Simulation summary

Within r²SCAN+rVV10, Cu substituting for Rh in FeRh2In (Fm-3m) (1 in 16) is found to have a DOS near E$_{F}$ (about ±0.4 eV) of 0.726 states/eV per atom, a spin polarization P close to the Fermi level of -51.37 %, a total magnetic moment per cell of 36.7 μB and a maximum site-projected spin moment of 3.512 μB.
Within DFT-HSE06, Ag2 Mg4 Pd1 (R$\bar{3}$m) is found to have a DOS near E$_{F}$ (about ±0.4 eV) of 0.287 states/eV per atom.
Within rMS-RPBEl, the Ni$_{\mathrm{As}}$ defect in silver orthoarsenate (Ag$_{3}$AsO$_{4}$) (P$\bar{4}$3n) (1 of 4 replaced) is found to have a DOS near E$_{F}$ (about ±0.4 eV) of 0.377 states/eV per atom, a spin polarization P close to the Fermi level of -24.61 %, a total magnetic moment per cell of 5.011 μB and a maximum site-projected spin moment of 1.876 μB.
Within DFT-PBEsol, Zn substituting for Ga in LaPt4CuGa2 (R-3m) (1 in 8) is found to have a DOS near E$_{F}$ (about ±0.4 eV) of 0.430 states/eV per atom.
Co1 La5 Sn1 (P4/mmm) was studied in HISS, where its DOS near E$_{F}$ (about ±0.4 eV) equals 0.850 states/eV per atom.
Within DFT-r2SCAN, ordered Hf$_{0.5}$Zr$_{0.25}$Ti$_{0.25}$Ir$_{2}$Zn (Imm2) is found to have a DOS near E$_{F}$ (about ±0.4 eV) of 0.331 states/eV per atom and a mixing enthalpy with respect to I$\bar{4}$m2 HfTiIr$_{4}$Zn$_{2}$ and I$\bar{4}$m2 HfZrIr$_{4}$Zn$_{2}$ of 3.463 meV/atom.
V substituting for Mo in MoN (P3m1) (1 in 18) was studied in GAM, where its DOS near E$_{F}$ (about ±0.4 eV) equals 0.579 states/eV per atom.
Within BEEF-vdW, the O$_{\mathrm{N}}$ defect (site 1 of 3) in C1 Hf2 N5 Zr4 (Pmmm) (1 of 20 replaced) is found to have a DOS near E$_{F}$ (about ±0.4 eV) of 0.321 states/eV per atom.
Within DFT-HSE06, CaAu2Al (P63/mmc) is found to have a DOS near E$_{F}$ (about ±0.4 eV) of 0.304 states/eV per atom.
The neutral V$_{\mathrm{Cu}}$ defect in Al2 Cu1 Pt2 Ru1 (P$\bar{4}$m2) (24-site supercell) was studied in DFT-PBEsol, where its DOS near E$_{F}$ (about ±0.4 eV) equals 0.730 states/eV per atom.
P substituting for N in Hf6InN (R-3) (1 in 4) was studied in DFT-PBEsol, where its DOS near E$_{F}$ (about ±0.4 eV) equals 0.861 states/eV per atom.
A neutral Hf vacancy (site 1 of 5) in Hf5ZrC3N3 (P3m1) (36-atom cell) was studied in EV93, where its DOS near E$_{F}$ (about ±0.4 eV) equals 0.195 states/eV per atom.
Within vdW-DF-cx, Ca3 Mg1 N1 (Pm$\bar{3}$m) is found to have a DOS near E$_{F}$ (about ±0.4 eV) of 0.685 states/eV per atom.
Bi1 Te3 Y4 (Cmmm) was studied in DFT-PBEsol, where its DOS near E$_{F}$ (about ±0.4 eV) equals 0.511 states/eV per atom.
Bi substituting for Sc in BaScO3 (Pm-3m) (1 in 8) was studied in TM, where its DOS near E$_{F}$ (about ±0.4 eV) equals 0.864 states/eV per atom.
Within DFT-r2SCAN, the F$_{\mathrm{O}}$ defect (site 4 of 8) in Ca3 La1 O12 Ti4 (Pm) (1 of 24 replaced) is found to have a DOS near E$_{F}$ (about ±0.4 eV) of 0.282 states/eV per atom.